Simulation summary

DFT-r2SCAN run on Ca2NbN3 (space group P-1) finished: net magnetic moment = 0.00 μB per atom